## Ru (elemental ruthenium) in P6_3/mmc, interstitial-substitutional O-S pair (S on the Ru site), 96-site supercell, 4.13 Å apart, sharing 1 host neighbour, O beside 4 Ru
RPBE on rescaled r2SCAN geometries results
remark: not checked against measurements; the interaction reaches far, so further shells and periodic images may matter
binding energy E_b (positive values indicate an attractive interaction): 0.692 eV

## Mo(110)/w-Al0.67Sc0.33N(0001)/Mo(110) capacitor in short circuit, 8 cation planes thick, ordered alloy with zigzag chains of the rarer cation, bcc Mo strained to fit the film, abrupt single-domain model, with Nb in place of the metal of the electrode's first plane at its top interface, polarized toward the top interface
PBEsol on r2SCAN+rVV10 geometries results
remark: not checked against measurements
shift in the top-interface electron SBH from the unmodified interface's: -0.07 eV

## a free-standing (011) film of 16 cation layers cut from polar orthorhombic (Pca21) Hf0.5Zr0.5O2, polar axis c, Hf and Zr in alternate planes, bare
r2SCAN+rVV10 results
remark: not checked against measurements; it may have no barrier to the lower form; only metastable
mean cation q_Bader (cation layer 1 from the +P face): 2.59 e
mean cation q_Bader (cation layer 2 from the +P face): 2.66 e
mean cation q_Bader (cation layer 3 from the +P face): 2.66 e
mean cation q_Bader (cation layer 4 from the +P face): 2.67 e
mean cation q_Bader (cation layer 5 from the +P face): 2.67 e
mean cation q_Bader (cation layer 6 from the +P face): 2.67 e

## W (wolfram) in Pm-3n, Mo impurity
DFT-r2SCAN results
remark: this method missed its lab check on differences between solutes
activation energy for vacancy-mediated diffusion at equilibrium, referenced to the most stable site: 6.69 eV

## OH-terminated monoclinic HfO2(001) (7.6 bridging OH nm⁻²), band of the antisymmetric Hf-O stretch of OH bonded to two Hf (mixed with the symmetric Hf-O stretch of OH bonded to two Hf; bend of OH bonded to two Hf; 4 modes per cell), 1.1 nm² cell
rev-vdW-DF2 results
bond length averaged over the stretching bonds: 2.154 Å

## bimolecular gas-phase abstraction step NH2 + SiH(CH3)3 → NH3 + Si(CH3)3
ωB97X-D3(BJ) results
r(Si–H) of the reacting bond in the first reactant: 1.49 Å
BO_Mayer(Si–H) of the reacting bond in reactant 1: 0.94
q(Si) (Hirshfeld, reactant 1): 0.36 e

## outward transport of hydrogen atoms at the Al3Ti (110) facet terminated by aluminum, the most weakly bound atom of an adsorbed layer of 10.0 H atoms/nm² (7 per cell), with the others left on the surface, from its most stable site 2.15 to 5 Å deep to that up to 2.15 Å deep
rev-vdW-DF2 results
remark: not checked against measurements
overall activation energy (no ZPE): 0.95 eV
barrier zero-point correction ΔZPE: -0.01 eV
rate prefactor ν at 300 °C: 8.3e+12 s⁻¹

## gas-phase dissociation TaCl4(SMe) → TaCl3(SMe) + Cl
CCSD(T)//ωB97X-D3(BJ) results
remark: not checked against measurements
BDE at 0 K: 3.63 eV